DFT results

At the r²SCAN+U level, NaFe<sub>3</sub>V<sub>3</sub>O<sub>12</sub> (sodium iron vanadium oxide) in P1, No. 1 shows a nearest neighbours (V–O) of 1.62 Å, a nearest neighbours (Fe–O) of 1.87 Å and a nearest neighbours (Na–O) of 2.26 Å.
According to r2SCAN, Ti<sub>9</sub>In<sub>3</sub>O<sub>2</sub> (titanium indium oxide) in C2, No. 5 has a nearest neighbours (Ti–O) of 2.10 Å and a nearest neighbours (Ti–In) of 2.87 Å.
According to r2SCAN, intermetallic La<sub>5</sub>Al<sub>2</sub>Sn<sub>5</sub> in C2/m, No. 12 has a nearest neighbours (Al–Sn) of 2.68 Å, a nearest neighbours (Sn–Sn) of 3.10 Å, a nearest neighbours (La–Sn) of 3.30 Å and a nearest neighbours (La–Al) of 3.35 Å.
At the r²SCAN+rVV10 level, TlBr5 in Cm shows a nearest neighbours (Br–Br) of 2.36 Å and a nearest neighbours (Tl–Br) of 3.29 Å.
At the r2SCAN level, BaCuInF7 in C2/c shows a nearest neighbours (Cu–F) of 1.86 Å, a nearest neighbours (In–F) of 2.02 Å and a nearest neighbours (Ba–F) of 2.68 Å.
According to r2SCAN, intermetallic Fe<sub>4</sub>RhPd<sub>4</sub> in I4/mmm, No. 139 has a nearest neighbours (Fe–Pd) of 2.59 Å and a nearest neighbours (Fe–Rh) of 2.62 Å.
According to r2SCAN, NbCr<sub>2</sub>Si<sub>6</sub> (niobium chromium silicide) in C222, No. 21 has a nearest neighbours (Cr–Si) of 2.43 Å, a nearest neighbours (Si–Si) of 2.43 Å and a nearest neighbours (Nb–Si) of 2.56 Å.
At the r²SCAN+rVV10 level, Ti5S8 in Pm shows a nearest neighbours (Ti–S) of 2.37 Å.
According to r²SCAN+U, BaTm<sub>2</sub>NiO<sub>5</sub> (barium thulium nickel oxide) in Pnma, No. 62 has a nearest neighbours (Ni–O) of 1.99 Å, a nearest neighbours (Tm–O) of 2.26 Å and a nearest neighbours (Ba–O) of 2.66 Å.
At the r2SCAN level, intermetallic YScPdCu in F-43m, No. 216 shows a nearest neighbours (Sc–Pd) of 2.93 Å, a nearest neighbours (Y–Cu) of 2.93 Å and a nearest neighbours (Y–Pd) of 2.93 Å.
According to r2SCAN, MgHf2ZrIr4 in R-3m has a nearest neighbours (Zr–Ir) of 2.74 Å, a nearest neighbours (Hf–Ir) of 2.76 Å and a nearest neighbours (Mg–Ir) of 2.83 Å.
According to r2SCAN, intermetallic WMoRhPt in Pmmm, No. 47 has a nearest neighbours (Rh–Pt) of 2.72 Å and a nearest neighbours (W–Mo) of 2.72 Å.
According to r²SCAN+rVV10, TlSO2Cl in P21 has a nearest neighbours (S–O) of 1.46 Å, a nearest neighbours (S–Cl) of 2.57 Å and a nearest neighbours (Tl–O) of 2.98 Å.
At the r²SCAN+rVV10 level, C<sub>11</sub>H<sub>11</sub>N<sub>3</sub>O<sub>4</sub> in P-1, No. 2 shows a nearest neighbours (H–O) of 0.98 Å, a nearest neighbours (H–N) of 1.01 Å, a nearest neighbours (C–H) of 1.08 Å, a nearest neighbours (C–O) of 1.24 Å and a nearest neighbours (C–N) of 1.33 Å.
At the r2SCAN level, intermetallic VRh<sub>5</sub>Al<sub>4</sub> in P4/mmm, No. 123 shows a nearest neighbours (Rh–Al) of 2.55 Å and a nearest neighbours (V–Rh) of 2.69 Å.
At the r2SCAN level, KAlB<sub>14</sub> (potassium aluminum boride) in Imma, No. 74 shows a nearest neighbours (B–B) of 1.77 Å, a nearest neighbours (Al–B) of 2.10 Å and a nearest neighbours (K–B) of 2.62 Å.
According to r2SCAN, PdAs<sub>3</sub> (palladium arsenide) in Im-3, No. 204 has a nearest neighbours (As–As) of 2.50 Å and a nearest neighbours (Pd–As) of 2.54 Å.
At the r2SCAN level, intermetallic SrAg<sub>3</sub>Ga<sub>9</sub> in C2/m, No. 12 shows a nearest neighbours (Ga–Ga) of 2.64 Å, a nearest neighbours (Ag–Ga) of 2.71 Å and a nearest neighbours (Sr–Ga) of 3.29 Å.
According to r²SCAN+rVV10, Cs<sub>2</sub>Sr<sub>3</sub>I<sub>8</sub> (cesium strontium iodide) in C2/m, No. 12 has a nearest neighbours (Sr–I) of 3.24 Å and a nearest neighbours (Cs–I) of 3.76 Å.
According to r²SCAN+rVV10, C<sub>8</sub>H<sub>12</sub>N<sub>2</sub>O<sub>6</sub> in P2<sub>1</sub>/c, No. 14 has a nearest neighbours (H–O) of 0.98 Å, a nearest neighbours (C–H) of 1.09 Å, a nearest neighbours (C–O) of 1.23 Å and a nearest neighbours (C–N) of 1.33 Å.
According to r²SCAN+rVV10, beta-CsSb has a nearest neighbours (Sb–Sb) of 2.85 Å and a nearest neighbours (Cs–Sb) of 3.78 Å.
At the r²SCAN+U level, Rb2PbCoO4 in I-4 shows a nearest neighbours (Co–O) of 1.95 Å, a nearest neighbours (Pb–O) of 2.10 Å and a nearest neighbours (Rb–O) of 2.83 Å.
At the r2SCAN level, PdTi<sub>4</sub>S<sub>8</sub> (palladium titanium sulfide) in C2/m, No. 12 shows a nearest neighbours (Ti–S) of 2.40 Å and a nearest neighbours (Pd–S) of 2.49 Å.
According to r2SCAN, Ag2InAsS4 in P1 has a nearest neighbours (As–S) of 2.29 Å, a nearest neighbours (In–S) of 2.47 Å and a nearest neighbours (Ag–S) of 2.58 Å.